{"formula": "gas-phase reaction HfCp2(OEt)2 → HfCp2(OEt) + OEt", "xc": "CCSD(T)//PBE0-D3(BJ)", "remark": "not checked against measurements", "reaction enthalpy for bond cleavage at 298 K [kJ mol⁻¹]": 434.0}
{"formula": "in-plane diffusion of C in the Σ3 (112)/[1-10] symmetric tilt GB of BCC W", "xc": "r²SCAN", "remark": "this method missed its lab check", "substitutional carbon energy relative to the most stable carbon state there [eV]": 2.53, "excess energy of C on an interstitial site over the most favorable C configuration there [eV]": 0.00}
{"formula": "silicon (100) surface in the 2×1 reconstruction with one chlorine atom at each end of every dimer", "case": "etch step (*Si)2(*SiCl)SiCl + H2O(g) → (*Si)2SiCl(OH) + *SiHCl (H2O breaking the Si-Si dimer bond), 1.18 nm² cell", "xc": "HSE06-D3(BJ)//r2SCAN+rVV10", "remark": "r2SCAN+rVV10 missed its lab check on barriers", "activation energy E_a with respect to the adsorbed reactant state [eV]": 1.33, "barrier height relative to the separated reactants [eV]": 1.26, "reverse barrier [eV]": 1.40, "overall reaction barrier, taken as the greatest climb from any state to one after it [eV]": 1.33}
{"formula": "tetragonal (P42/nmc) Hf0.5Zr0.5O2 with Cd on 6.25% of the cation sites and compensating vacancies on 3.12% of the O sites", "case": "stress-free, one quasi-random Hf15Zr15Cd2O62 cell", "xc": "LDA", "remark": "the same calculation in r2SCAN+rVV10 missed its lab check; the tetragonal cell is distorted, and is tetragonal only on average", "E − E_Pca2_1 [meV per formula unit]": -14.0}
{"formula": "the gas-phase dissociative ionization e⁻ + PCl2(OtBu) → PCl2 + OtBu⁺ (rearranged) + 2 e⁻", "xc": "B2GP-PLYP-D3(BJ)//ωB97X-D3(BJ)", "remark": "not checked against measurements", "reaction threshold energy from thermochemistry at 0 K [eV]": 9.53}
{"formula": "Si2H6 on bare θ-phase TaN(0001) terminating in Ta", "case": "coverage 1.12 per nm², intact", "xc": "r2SCAN+rVV10", "remark": "partly dissociated, with a bond stretched by over 18%; the surface is metastable, as it has a lower form; at best metastable, as a reacted form is lower in r2SCAN+rVV10", "work function shift upon adsorption [eV]": -0.47}
{"formula": "reaction Ru(acac)3* → Ru(acac)2* + acac* on Ru(0001) precovered with 1.3 acac per nm²", "case": "1.59 nm² cell, acac: acetylacetonate", "xc": "harmonic transition-state theory on RPBE//rev-vdW-DF2", "remark": "the barrier may be too high, as the path starts above the reactants' lowest state; DFT didn't follow the whole path; may be too fast, as any rise to the separated fragments isn't counted; the reactant is unbound in this method, so this means little", "log10(k_f/s⁻¹) at 200 °C": 5.0, "log10(k_f/s⁻¹) at 300 °C": 6.5, "log10(k_f/s⁻¹) at 400 °C": 7.5}
{"formula": "amorphous ternary oxide containing indium and gallium in a mole ratio of 1 to 5", "case": "O atom (bonded to 1 In and 2 Ga; 3.16 Å from the defect) at an O vacancy (charge 0; the missing O was bonded to 2 In and 2 Ga; nearest metals In at 2.0 Å, In at 2.0 Å, Ga at 2.1 Å, Ga at 2.5 Å and Ga at 3.1 Å)", "xc": "HSE06 on r2SCAN geometries", "remark": "such values missed their lab check; a learned potential made the glass", "electric quadrupole coupling constant C_Q of the O-17 nucleus [MHz]": 6.00}